* Li5SbO5 in C2/m, #12: r²SCAN calculated VBM–CBM gap 3.90 eV
* silver lead tin sulfide (Ag2PbSnS4) in C2/m, #12, -0.8% uniaxial strain along [100]: PBE+D3 near-Fermi-level density of states (DOS, window half-width ≈ 0.2 eV) 0.216 states/eV per atom
* titanium vanadium silicide (Ti3VSi8) in C222, #21, +1% biaxial strain in the (001) plane: GGA-PBEsol near-Fermi-level density of states (DOS, window half-width ≈ 0.4 eV) 0.340 states/eV per atom, strain energy per atom 3.416 meV/atom, mean biaxial stress (tension positive) 3.971 GPa
* niobium zirconium nitride (Nb3ZrN4) in C2/m, #12: PET-MAD-S 1.6 (machine-learned potential) lowest optical phonon frequency at Γ (imaginary shown as negative) -150.8 cm-1
* lithium chromium sulfide (LiCrS2) in P-3m1, #164: CHGNet 0.3.0 (machine-learned potential) (remark: not the ground state) elastic stiffness constant C44 20.68 GPa, ν_VRH 0.320, longitudinal sound speed in the polycrystalline material 5.427 km/s, polycrystalline shear wave velocity 2.794 km/s, θ_D^el 369.3 K
* IrPdGe in P4/nmm: rSCAN calculated VBM–CBM gap 0.00 eV
* gallium aluminum nitride (Ga2AlN3) in Cm, #8, -3% biaxial strain in the (100) plane: GGA-PBE electron band mass 0.22 m_0
* ordered In0.5Al0.5P in F-43m, #216: GGA-PBE total-energy difference E − E(ordered P-4m2) 14.75 meV/atom